With PBEsol, we obtain for the point defect Lu_La in La3MnAlS7 (P63) (1 in 6) (remark: not the ground state) a theoretical highest occupied to lowest unoccupied eigenvalue gap of 0.138 eV and a theoretical largest energy gap near the Fermi level of 0.606 eV.

With LDA, we obtain for the (111) surface plane of Mg3Ga (Pm-3m) (5.0 Å film) a theoretical band-gap energy of 0.00 eV.

Calculations on a neutral Mn vacancy in LaPdMnGe2 (I-4m2) (25-atom cell, from the pure elements) with r²SCAN yield a formation enthalpy of 1.20 eV.

Calculations on La2SnGe2 (P4/mbm) with r²SCAN yield a lattice parameter along the a axis of 7.687 angstrom and a unit-cell edge length c of 4.496 angstrom.

With PBEsol, we obtain for Sc4TiMnNi6 (P-3m1) a cell volume per atom of 14.0 A^3/atom.

With PBEsol, we obtain for hexagonal ZrP (P63/mmc) a density of electronic states g(E) within roughly 0.4 eV on either side of the Fermi level of 0.293 states/eV per atom.

With r²SCAN, we obtain for Ba2PtGa (R3m) a density of electronic states g(E) within roughly 0.2 eV on either side of the Fermi level of 1.031 states/eV per atom.

Calculations on the point defect Ga_Hg (3-fold site) in Cs2Hg3Sn2S8 (P-1) (1 in 6) with r²SCAN yield a ΔE_sub of -0.51 eV.

Calculations on Cs4Pb4I7Cl5 (Pm) with r²SCAN yield a formation energy from the elements of -1.49 eV per atom.

With GAM, we obtain for the (010) surface plane of ZnWO4 (P21/c) (7.0 Å film) (remark: doubtful: the cells may differ in a second way, such as a distortion that only some of them made, so their differences needn't come from the stated change) a theoretical band-gap energy of 2.20 eV.

With WC, we obtain for the (100) surface plane of Rh3Sn (I4/mmm) (7.9 Å film) a vacuum work function of 4.61 eV.

Calculations on the neutral point defect Va_Ti (site 1 of 3) in NbTi3O8 (Cm) (36-atom cell) with optB88-vdW yield a density of electronic states g(E) within roughly 0.4 eV on either side of the Fermi level of 0.426 states/eV per atom.